1. potassium, (111) thin film, thickness ~12 Å, In replacing the outermost K atoms: PBE (remark: doubtful) electronic density of states near the Fermi level (within about 0.2 eV) 1.319 states/eV per atom
2. hexagonal RhCo (space group P63/mmc), (10-10)-oriented surface, film thickness 4.5 Å: WC electronic density of states near the Fermi level (within about 0.2 eV) 1.319 states/eV per atom, spin polarization around the Fermi energy -29.62 %, maximum spin magnetic moment on a single atom 1.888 μB
3. orthorhombic ThPd (space group Pnma), (001)-oriented surface, film thickness 14.5 Å: r2SCAN electronic density of states near the Fermi level (within about 0.2 eV) 0.895 states/eV per atom
4. TiMoN2 (space group P-6m2), (11-20) surface, 5.7 Å film: PBE electronic density of states near the Fermi level (within about 0.2 eV) 0.731 states/eV per atom